Formula & Space group & Case & Method & Remark & Result \\
\hline
monoclinic HfO₂(-111) with hydroxyl coverages of 2.3 OH/nm² (terminal) and 2.3 OH/nm² (bridging) & - & reaction CoCp(CO)2 → Co(C5H5)(CO)* + CO (neutral ligand's displacement), 1.31 nm² cell & r2SCAN+rVV10 & - & length of the newly formed Co-O bond in the product 1.95 Å \\
polar orthorhombic ZrO₂ (space group Pca2_1) with 3.12% of the cations replaced by Mg and 6.25% by Ta & - & stress-free, one quasi-random Zr29Ta2MgO64 cell, uniform polarization reversal through the tetragonal structure & HSE06 on r2SCAN+rVV10 geometries & not checked against measurements & switching barrier E_b 37.6 meV per formula unit \\
the aqueous reaction Br2 + SiH2(GeH3)2 → GeH3Br + SiH2Br(GeH3) & - & undissociated molecules at 1 mol/L in pure water, no explicit solvent & PBE0-D3(BJ)/SMD//B3LYP-D4 & checked against only a few measurements & G(products) − G(reactants) at 25 °C -246.1 kJ/mol \\
Hf(cyclo[CCHCHCHCH])(NH)Cl adsorbed on Hf/N-terminated HfN(100) & - & - & rev-vdW-DF2 & - & nearest surface N distance from adsorbate Hf 2.17 Å; shortest bond from adsorbate Hf to surface Hf 3.06 Å; nearest surface Hf distance from adsorbate C 2.32 Å; nearest surface Hf distance from adsorbate Cl 2.67 Å; nearest surface Hf distance from adsorbate N 2.11 Å; longest Hf-C bond length in the adsorbate 2.56 Å \\
the reaction Ir(hfac)(CO)2(g) + 9/2 CH3CH2OH(g) → Ir(s) + 9/2 CH3CHO(g) + 3/2 C2H2(g) + 4 CO(g) + 1/2 H2(g) + 6 HF(g) & - & hfac: hexafluoroacetylacetonate & CCSD(T) with measured sublimation enthalpies & - & ΔH_rxn(298 K) 4.85 eV \\
RhSi & Pnma, no. 62 & Re_Rh center & r2SCAN & not checked against measurements & defect formation energy of dissolved Re, chemical potentials fixed by bulk Re and bulk Rh 1.64 eV \\
rutile SnO2 & P42/mnm & Ga on Sn's site next to Sb on Sn's site, charge +1, spin 1/2, about Cs symmetry, nucleus: Sn with 6 O at 2.03 to 2.21 Å, 2.21 Å from the atom with the most spin & DD-PBE0 on HSE06 geometries & the isotropic part lacks core polarization & isotropic ¹¹⁹Sn hyperfine coupling constant A_iso 96.6 MHz; axial component b of the tin-119 hyperfine tensor (A∥ = A_iso + 2b) 5.86 MHz \\
Ge-capped Si(001)-(2×1) surface, otherwise clean & - & reaction SbH* → Sb* + H* (decomposition of an adsorbed fragment; the group's H moves to a surface Ge atom that is bonded to its site) bridging neighbouring atoms of two dimers in one row (Ge and Ge), 2.36 nm² cell & HSE06-D3(BJ)//r2SCAN+rVV10 & its k-points omit Γ, so the gap may be too wide & computed HOMO–LUMO gap of the thin slab before reaction (including surface states) 1.03 eV; E_HOMO − E_vac of the slab before the reaction step -5.15 eV; position of the initial slab's lowest empty electronic state relative to E_vac -4.12 eV; computed thin-slab band gap including surface states at the transition state 0.81 eV \\